Simulation summary

| formula | system | method | remark | result |
|---|---|---|---|---|
| α-cristobalite SiO2(101) with 4.9 single silanols per nm² | reaction O-Cr(acac)2* + H2O → O-Cr(OH)(acac)* + Hacac (co-reactant's ligand exchange; following O-H* + Cr(acac)3 → O-Cr(acac)2* + Hacac; the grafted Cr is bonded to one O and one OH of the surface), 1.63 nm² cell | r²SCAN+rVV10 | the saddle may be that of another motion | zero-point correction to the activation barrier (from the adsorbed state) -0.03 eV; zero-point correction to the transition-state energy (relative to the separated reactants) 0.10 eV |
| Ge(111), with one H on each top Ge atom | etch step (*Ge)GeHF2 + HF(g) + H2O(g) → *GeH + GeHF3(g) + H2O(g) (HF breaking the last Ge-Ge back bond, with H2O as the proton's relay), 1.25 nm² cell | r²SCAN+rVV10 | - | zero-point correction to the activation barrier (from the adsorbed state) -0.12 eV; zero-point correction to the transition-state energy (relative to the separated reactants) 0.05 eV; zero-point correction to the co-adsorption energy of both molecules before reaction 0.17 eV; zero-point correction to the reaction energy (from the separated reactants to the separated products) 0.00 eV |